{"compound": "B8 aluminum monophosphide", "system": "-2.25% biaxial (11-20) strain at constant perpendicular cell length", "method": "DFT-r2SCAN", "average DOS within approximately ±0.2 eV of the Fermi level [states/eV per atom]": 0.103, "strain energy [meV per atom]": 14.82, "direction-averaged in-plane stress σ_ip (positive for tension) [GPa]": -6.933}
{"compound": "Au4FeGa2Mn", "space_group": "P4/mmm, no. 123", "method": "DFT-r2SCAN", "formation energy from the elements [eV atom⁻¹]": -0.1}
{"compound": "Ti4AuC2As", "space_group": "P-6m2", "system": "+4.5% uniaxial strain along [11-20]", "method": "SOGGA11", "atomic volume [Å³/atom]": 14}
{"compound": "CaGaLaPb", "space_group": "Amm2, no. 38", "method": "PET-OMat-S (machine-learned potential)", "formation energy from the elements [eV atom⁻¹]": -0.5}
{"compound": "ordered AgAlS1.5Te0.5", "space_group": "C2, no. 5", "system": "+0.8% uniaxial strain parallel to [001]", "method": "DFT-r2SCAN", "remark": "doubtful", "direction-averaged hole mass m_h (harmonic mean) [m₀]": 1.258}
{"compound": "Ag2As2Ba", "space_group": "I4/mmm, no. 139", "method": "LAK", "calculated energy band gap [eV]": 0.0}
{"compound": "BiS (bismuth monosulfide)", "space_group": "C2/m, no. 12", "system": "at a pressure of 3 GPa", "method": "r2SCAN+D3(BJ)", "atomic volume [Å³/atom]": 24}
{"compound": "C18H10I2N2", "space_group": "P21/c", "method": "MVS", "effective mass of electrons [m₀]": 3.31}